Simulation summary

When an In atom (bonded to 5 O; 3.52 Å from the defect) at an O vacancy holding one H (charge -1; as H on metal; the missing O was bonded to 2 In and 1 Ga; nearest metals Ga at 1.8 Å, In at 2.2 Å, In at 2.5 Å, Ga at 3.2 Å and In at 3.5 Å) in low-density non-crystalline InGaZnO4 (mass density 5.24 g/cm³) is calculated with r2SCAN (remark: such values missed their lab check, which had only other elements; a learned potential made the glass; metals trap two of the electrons, and in HSE06 such forms are almost never as stable as charge +1; includes a lasting rearrangement of the glass; the sign means little, as η is near 1), the C_Q(¹¹⁵In) is 169 MHz and the electric field gradient asymmetry parameter is 0.90.

We ran r2SCAN+rVV10//rev-vdW-DF2 on the elementary step CH3CH2CH2* + * → CH3CH2CH* + H* on Ru(10-15) (remark: the same calculation in rev-vdW-DF2 missed its lab check) and found that its forward activation barrier from the adsorbed reactant is 0.53 eV.